Simulation summary

Zr2Tc [Cmcm], (0 1 1) slab
functional: DFT-r2SCAN
work function Φ: 3.5 eV

BaCdO2 [Pnma], neutral vacant oxygen site
functional: DFT-r2SCAN
change in net spin moment caused by a single vacancy: 0.00 Bohr magnetons

TlAgCd2Se4 [Cm]
functional: DFT-r2SCAN
magnetic moment per atom: 0.0 Bohr magnetons per atom

Y2CdGe2 [P4/mbm], (1 1 0) slab
functional: DFT-r2SCAN
γ_surf: 1.2 J m⁻²

Ca5Al2Si2N8 [Pbcn], neutral vacant nitrogen site
functional: DFT-r2SCAN
change in net spin moment caused by a single vacancy: 1 Bohr magnetons

AgScO2 [P63/mmc], (10-10) surface
functional: DFT-r2SCAN
γ_surf: 0.9 J m⁻²

Sc16MnAl47 [I4/mmm], spin-paired calculation
functional: DFT-r2SCAN
V/N: 17 Å³/atom

NeV8C6 [Immm], no spin
functional: DFT-r2SCAN
formation energy: -0.2 eV per atom

Cu3Nb2O8 [P-1], (0 0 1) slab
functional: r²SCAN+rVV10
γ_surf: 1.0 J m⁻²

BaZn(CO3)2 [R-3]
functional: r²SCAN+rVV10
shear modulus μ: 27 GPa
tensile modulus: 74 GPa

calcium scandate [Pnma]
functional: r²SCAN, with faces that a learned potential relaxed and DFT didn't
E_f (5 nm NP, from slabs relaxed by MLIP, not DFT): -3.543 eV per atom

ordered In0.5Ga0.5Se [P3m1], (0001) slab
functional: band alignment in G0W0 (on r²SCAN's bands)
remark: from the mean of two unlike faces
IP (G0W0): 5.90 eV
EA (G0W0, most stable surface): 4.43 eV